First-principles data

## WMoS3Se (P3m1), +3% uniaxial strain parallel to [1-100]
GFN1-xTB (tight binding) results
computed lowest direct band-gap energy E_dir: 0.761 eV

## InAl2N3 (P3m1)
HSE06 results
computed lowest direct band-gap energy E_dir: 2.211 eV

## Mo2S3Se (P3m1)
HSE06 results
computed lowest direct band-gap energy E_dir: 1.846 eV

## cubic perovskite BaTiO3
rSCAN results
computed lowest direct band-gap energy E_dir: 2.273 eV
lab value: band gap 3.41 eV (thermal gap from high-temperature equilibrium conductivity (above 600 C), conductivity minimum vs PO2)

## ScN (P63mc), lattice fixed to that of InN
revPBE results
computed lowest direct band-gap energy E_dir: 2.867 eV
lab value: unstrained ScN (rock-salt, Fm-3m): smallest direct gap 2.1 eV

## cubic perovskite PbZrO3
r2SCAN+rVV10 results
computed lowest direct band-gap energy E_dir: 2.845 eV

## Li5TaO5 (C2/m)
HSE06 results
computed lowest direct band-gap energy E_dir: 5.364 eV

## Mg2Cd2SSeTe2 (Pmm2), -0.5% (001) biaxial strain
HSE06@PBE results
computed lowest direct band-gap energy E_dir: 1.857 eV

## Sn4S7Se (P3m1), +4.5% uniaxial strain parallel to [0001]
HSE06 results
computed lowest direct band-gap energy E_dir: 1.865 eV

## Hf2S3Se (P3m1)
HSE06 results
computed lowest direct band-gap energy E_dir: 2.182 eV

## HgPSe3 (C2/m)
PBE+D3(BJ) results
remark: doubtful: the gap is so narrow that the bands may be crossed or inverted
computed lowest direct band-gap energy E_dir: 0.549 eV

## delafossite CuInO2 (R-3m)
HSE03+SOC results
computed lowest direct band-gap energy E_dir: 2.343 eV